Calculated properties

r2SCAN with a full core hole run on amorphous In-Ga oxide (In:Ga = 1:2), O atom (neighbours Ga at 1.85 Å (which has 4 O), Ga at 1.98 Å (5 O), In at 2.13 Å (5 O); 3.13 Å from the defect) at an O vacancy (charge 0; the missing O was bonded to 4 In; nearest metals In at 1.9 Å, In at 2.1 Å, In at 2.2 Å, Ga at 3.3 Å and In at 3.6 Å), 1 eV broadening, energy scale calibrated to ZnO's measured peak (remark: not checked against measurements; a learned potential made the glass) finished: peak cross-section of the O K-edge absorption (1st of 4 peaks) = 0.98 Mb, peak cross-section of the O K-edge absorption (2nd of 4 peaks) = 1.06 Mb, peak cross-section of the O K-edge absorption (3rd of 4 peaks) = 0.49 Mb, peak cross-section of the O K-edge absorption (4th of 4 peaks) = 0.42 Mb
r2SCAN meta-GGA run on Mg-Si co-doped wurtzite Al₀.₆₇Sc₀.₃₃N with 2.08% Mg and 2.08% Si on the cation sites, stress-free, one quasi-random Al30Sc16SiMgN48 cell, lowest unconstrained path found for polarization reversal in 48 formula units (remark: not checked against measurements) finished: switching barrier = 59.8 meV per formula unit
ωB97M-V/C-PCM//B3LYP-D4 run on aqueous oxidation of the Ge-Ge bond of GeH-Ge at a corner of a ten-atom cage cut from germanium and capped with H, as on a (111) face (a cluster model of germanium) by HO2⁻, 3 further explicit waters, etchant at 1 mol/L, an alternative to the lowest path found, one-step oxidation (remark: this method missed its lab check; probably too high, as this functional overestimates saddles with a long O-O bond; ωB97M-V's barriers for Ge and SiGe are far above those from measured etch rates) finished: Gibbs energy barrier at 25 °C (largest rise from the reactants or any minimum reached first) = 118.8 kJ/mol
r2SCAN meta-GGA run on non-crystalline In–Ga–Zn oxide with [In]:[Ga]:[Zn] = 4:1:1, Zn atom (neighbours O at 1.89, 2.00, 2.02 and 2.06 Å; nearest metal In at 2.98 Å; 3.1 Å from the defect) at an O vacancy (charge +2; the missing O was bonded to 2 In and 1 Ga; nearest metals In at 2.0 Å, Ga at 2.1 Å, In at 2.7 Å, Zn at 3.1 Å and Ga at 3.1 Å) (remark: not checked against measurements; a learned potential made the glass; without the cell's charged background, about 0.2 eV higher per unit of positive charge; with the core hole its sign may differ) finished: initial-state Zn 1s binding-energy shift (relative to its element's mean in the defect-free film) = 0.31 eV, initial-state Zn 1s binding-energy shift (relative to the same atom without the defect) = 0.38 eV
HSE06 on r2SCAN geometries run on non-crystalline In–Ga–Zn oxide with [In]:[Ga]:[Zn] = 1:1:2, Ga atom (neighbours O at 1.86, 1.93, 2.01 and 2.02 Å; H at 1.64 Å; nearest metal Zn at 3.11 Å; 1.64 Å from the defect) at interstitial H (charge -1; as H on metal; nearest metals Ga at 1.6 Å, In at 2.2 Å, Zn at 2.6 Å, Zn at 2.7 Å and Ga at 3.6 Å) (remark: such values missed their lab check; a learned potential made the glass; usually not the lowest form at this charge; includes a lasting rearrangement of the glass) finished: quadrupole coupling C_Q of ⁷¹Ga = -17.0 MHz, field-gradient asymmetry η = 0.45
r2SCAN meta-GGA run on Si2 Zr1 (Cmcm), freestanding 4.71-nm-thick (010)-oriented thin film, 31 atomic layers, both faces Si-terminated and cut 2.14 Å above the next Zr layer (remark: not checked against measurements) finished: excess energy over the bulk crystal (0 K, surplus atoms referred to diamond Si) = 0.094 eV/atom, excess energy per nominal surface area (0 K, surplus atoms referred to diamond Si) = 2.11 J/m²
r2SCAN meta-GGA run on amorphous oxide of Ga and Zn in the atomic ratio 2:1, O atom (bonded to 3 Ga; 2.42 Å from the defect) at an O vacancy (charge 0; the missing O was bonded to 3 Ga; nearest metals Ga at 1.4 Å, Ga at 1.9 Å, Ga at 2.7 Å, Zn at 3.2 Å and Ga at 3.5 Å) (remark: such values missed their lab check; a learned potential made the glass) finished: quadrupole coupling C_Q of ¹⁷O = 5.03 MHz, field-gradient asymmetry η = 0.19
B3LYP-D4/C-PCM run on Int2 of Sc-O bond breaking in Sc(OH)F(H₂O)-OSc(OH)₂(H₂O) by H₂O₂ in aqueous solution (cluster model of Sc₂O₃, O-O bond of the reagent kept), 3 further explicit waters, etchant at 1 mol/L, a path on which the metal first binds the new group; at this point: with the bond whole and a new group other than water on the metal finished: Sc-O distance (bond to the leaving group) = 2.097 Å
HSE06 hybrid DFT run on O6 Pb2 Ti1 Zr1 (R3m), Fe incorporated on the Zr sublattice, with the pure elements as reservoirs (remark: a hybrid suits this metal reservoir poorly; not checked against measurements) finished: formation energy with Fermi level at valence band top (charge -4) = 16.73 eV
PBEsol ΔSCF on r2SCAN+rVV10 geometries run on adsorbate-free wurtzite-type ZnO(10-10), surface Zn atom (bonded to 3 O, and to Cl of the adsorbate; 0.2 Å below the adsorbate-free surface's top heavy atom) beside the adsorbed product of the step Si2Cl6 → SiCl3* + SiCl3* (SiCl3 = trichlorosilyl), coverage 0.75 per nm² (remark: its lab check passed, but had no case like this; its calibration, in a metal, may not carry over; the product may have lower forms) finished: core-level Zn 2p3/2 binding energy (from the vacuum level of the adsorbate-free surface, calibrated to one measured line) = 1026.81 eV
HSE06-D3(BJ)//r2SCAN+rVV10 run on amorphous HfF4, ligand transfer F* + HI → I* + HF, which hands I to a top Hf atom (originally bonded to 6 F), 1.39 nm² cell (remark: not checked against measurements; one site of one small amorphous model) finished: adsorption energy before reaction (negative if bound) = -0.48 eV, reaction energy (from the separated reactants to the separated products) = 0.15 eV, reaction energy (from the separated reactants to the adsorbed products, before desorption) = -0.20 eV, desorption energy of the gaseous product = 0.35 eV
HSE06 hybrid DFT run on complex of one oxygen vacancy and 2 hydrogen atoms near the m-HfO₂(001)/a-SiO₂ interface, 5.9 Å into the monoclinic HfO2 from interface 1 (remark: one site in one model; the passivant doesn't stay bonded at the defect; not checked against measurements) finished: binding energy (positive if bound) relative to 2 free H atoms (Fermi level at the VBM of monoclinic HfO2) = 9.52 eV
r2SCAN meta-GGA run on beta-Ga₂O₃ (C2/m), In–Si defect pair (In_Ga–Si_Ga), charge +1, on the Ga site with 6 O at 1.94 to 2.07 Å and the Ga site with 4 O at 1.84 to 1.87 Å (remark: such values missed their lab check, which had only other elements) finished: initial-state Ga 2p binding-energy shift from the perfect crystal (one atom 4.7 Å from the defect's centre) = 0.22 eV
LAK on r2SCAN geometries run on amorphous In-Ga oxide (In:Ga = 3:1), O atom (bonded to 2 In and 1 Ga; 2.87 Å from the defect) at an O vacancy holding two H (charge +2; as one H on metal and a hydroxyl; the missing O was bonded to 3 In and 1 Ga; nearest metals Ga at 2.0 Å, In at 2.1 Å, In at 2.2 Å, In at 2.4 Å and In at 3.6 Å) (remark: such values missed their lab check; a learned potential made the glass) finished: quadrupole coupling C_Q of ¹⁷O = 5.87 MHz
r2SCAN+rVV10 run on bare AlN(10-10), etch step (*F)(*NH)AlF2 → the surface without it + AlF3(g) (AlF3 leaving; once the site has reacted with 3 HF), 0.93 nm² cell (remark: the initial surface has a lower form) finished: calculated gap of the thin slab with its surface states (before the step) = 2.97 eV
PBEsol on r2SCAN geometries run on N1 Ta1 (P-6m2), vacancy-assisted Sb migration, on N's site, paired with a vacancy of N, rich limits set by the pure elements or spontaneous vacancies, ignoring other compounds (remark: the same calculation in r2SCAN missed its lab check; a structure wasn't relaxed in its final electronic state; diffusion in real samples may be far faster) finished: activation energy of diffusion with equilibrium vacancies (Ta-rich) = 6.38 eV, activation energy of diffusion with equilibrium vacancies (N-rich) = 9.05 eV